{"compound": "Be2ThSe4", "space_group": "Cccm", "method": "r2SCAN", "enthalpy of formation [eV/atom]": -1.3}
{"compound": "KTaSiS5", "space_group": "P1", "method": "r²SCAN+rVV10", "lowest zone-center optical phonon frequency [cm^-1]": 28, "frequency of the highest optical mode at the Γ point (LO–TO splitting included) [cm^-1]": 583}
{"compound": "ordered Rb0.5Na0.5F", "space_group": "R-3m", "method": "the Bethe-Salpeter equation (on r²SCAN's bands)", "S_1 exciton binding energy (BSE) [eV]": 1.470, "energy offset ΔE of the lowest optically bright exciton from the lowest singlet state [meV]": 0.000, "total oscillator strength density of the lowest-lying bright exciton [per nm³]": 2.66, "first bright exciton's oscillator strength in its most strongly absorbed polarisation [per nm³]": 8.0, "ΔE_ST [meV]": 175.5}
{"compound": "BaPbI", "space_group": "P4/nmm", "method": "r²SCAN+rVV10", "V/N [Å³ per atom]": 39}
{"compound": "Zr3GeO8", "space_group": "I-42m", "method": "HSE06", "calculated minimum direct band gap [eV]": 5.92}
{"compound": "Ag2SrSiSe4", "space_group": "I222", "method": "r²SCAN, averaged at 300 K", "direction-averaged hole mass [m₀]": 0.363}
{"compound": "RuAsTe", "space_group": "P21/c", "method": "r²SCAN+rVV10", "magnetic moment [μB/atom]": 0.0}
{"compound": "Ba3(BO3)As", "space_group": "P63/mmc", "method": "r2SCAN", "calculated density [g/cm³]": 4.91, "energy relative to competing phases [meV atom⁻¹]": -42, "cohesive energy (E_coh) [eV/atom]": 5.50}
{"compound": "NaIOF2", "space_group": "Cmcm", "method": "r2SCAN", "optical dielectric constant calculated with r2SCAN": 3.29}
{"compound": "SnTaSe2", "space_group": "P-6m2", "method": "r²SCAN+rVV10", "calculated density [g/cm³]": 8.17, "energy relative to competing phases [meV atom⁻¹]": 5, "cohesive energy (E_coh) [eV/atom]": 5.00, "D(E_F) [per eV per atom]": 0.30}
{"compound": "BaGeSe3", "space_group": "Cmc21", "method": "HSE06", "calculated minimum direct band gap [eV]": 1.96}
{"compound": "Pt3Si", "space_group": "I4/mcm", "method": "r²SCAN, from the optical spectrum", "free-carrier plasma energy [eV]": 2.57}
{"compound": "Li2AuIn", "space_group": "F-43m", "method": "PBEsol", "electrical resistivity due to phonon scattering at 300 K along the least resistive direction [μΩ-cm]": 8.90, "ratio of the largest to the smallest principal resistivity": 1.00, "phonon contribution to the electrical resistivity at 77 K (Ziman formula) [μΩ-cm]": 1.67, "temperature coefficient of resistivity (TCR) due to electron-phonon scattering at 300 K [% per K]": 0.36, "Drude scattering time τ at 300 K [fs]": 9.8, "Drude plasma frequency ω_p from PBEsol [eV]": 7.48}
{"compound": "CdAlSiAs3", "space_group": "C2221", "method": "r²SCAN+rVV10", "magnetic moment [μB/atom]": 0.0}
{"compound": "As2P2S", "space_group": "Cmcm", "method": "r2SCAN", "calculated minimum direct band gap [eV]": 1.48}
{"compound": "SrCd2O3", "space_group": "R3m", "method": "r2SCAN", "V/N [Å³ per atom]": 17}
{"compound": "cesium thiocyanate (CsSCN)", "space_group": "Pnma", "method": "r²SCAN+rVV10", "magnetic moment [μB/atom]": 0.0}
{"compound": "CaInBr3", "space_group": "Cmcm", "method": "HSE06", "calculated minimum direct band gap [eV]": 4.13}
{"compound": "CsTlBr2F2", "space_group": "P4/mmm", "method": "r2SCAN", "calculated density [g/cm³]": 4.97, "energy relative to competing phases [meV atom⁻¹]": 49}
{"compound": "Th2ScSi6", "space_group": "P6/mmm", "method": "r2SCAN", "V/N [Å³ per atom]": 19}
{"compound": "Na3SrB5O10", "space_group": "P-1", "method": "r²SCAN+rVV10", "remark": "without LO-TO splitting", "highest phonon wavenumber at q = 0 (without LO–TO splitting) [cm^-1]": 1522}
{"compound": "ZrBeSi", "space_group": "P63/mmc", "method": "r2SCAN", "phonon-limited resistivity at 300 K along the most conductive direction (r2SCAN) [μΩ-cm]": 13.72, "ρ_max/ρ_min over crystal directions in r2SCAN": 1.09, "phonon-limited resistivity at 77 K from the Ziman formula (r2SCAN) [μΩ-cm]": 1.23, "r2SCAN relative temperature coefficient of the electron-phonon resistivity, d(ln ρ)/dT, at 300 K [% per K]": 0.44, "Drude mean free time of electrons at 300 K from the r2SCAN functional [fs]": 49.5, "plasma energy ħω_p (r2SCAN) [eV]": 2.61}
{"compound": "Ca2La3Ge3", "space_group": "P63/mcm", "method": "PBEsol", "V/N [Å³ per atom]": 28}
{"compound": "ordered PbZr0.5Ti0.5O3", "space_group": "P4mm", "method": "HSE06", "magnetic moment [μB/atom]": 0.0}
{"compound": "orthorhombic lanthanum tantalate", "method": "r²SCAN, of the electrons alone, at long wavelengths", "refractive index n": 2.166, "optical birefringence": 0.066}
{"compound": "TlCuSe", "space_group": "P4/nmm", "method": "PBE", "magnetic moment [μB/atom]": 0.0}
{"compound": "ordered Cs0.5Li0.5F", "space_group": "C2/c", "method": "r2SCAN", "⁷Li nuclear quadrupole resonance frequency [MHz]": 0.050, "lithium-7 quadrupolar coupling [MHz]": 0.099}
{"compound": "Li2(BF4)F", "space_group": "I41/amd", "method": "r2SCAN", "calculated density [g/cm³]": 2.51, "energy relative to competing phases [meV atom⁻¹]": 29, "cohesive energy (E_coh) [eV/atom]": 4.86}
{"compound": "CuPN2", "space_group": "I-42d", "system": "temperature: 300", "method": "Boltzmann equation in PBEsol", "orientation-averaged κ_lat at T = 300 K from PBEsol [W m-1 K-1]": 14.7}
{"compound": "potassium hydroxide (KOH)", "space_group": "P21/c", "method": "HSE06", "optical permittivity ε_opt": 2.25, "lowest zone-center optical phonon frequency [cm^-1]": 78, "frequency of the highest optical mode at the Γ point (LO–TO splitting included) [cm^-1]": 3729}
{"compound": "monosodium phosphoramidate (NaPO3NH3)", "space_group": "P63", "method": "r2SCAN", "enthalpy of formation [eV/atom]": -1.5}
{"compound": "Rb2Hg3Se4", "space_group": "P-1", "method": "r²SCAN+rVV10", "enthalpy of formation [eV/atom]": -0.7}